{"formula": "bond scission of adsorbed MoO2Cl that gives MoOCl* and O* on molybdenum (321)", "xc": "r2SCAN+rVV10//rev-vdW-DF2", "remark": "this method puts whole depositions too far uphill", "energy change of the surface reaction, each species adsorbed on its own [eV]": -0.46}
{"formula": "CHC* → C2* + H* on Ru(0001) already carrying 5.9 × 10¹⁴ N adatoms/cm²", "case": "lateral cell area: 1.02 nm²", "xc": "rev-vdW-DF2", "remark": "not checked against measurements; the layer rearranges into a higher form than its reference, and a lower one may exist", "energy change of the surface reaction, each species adsorbed on its own [eV]": 0.68}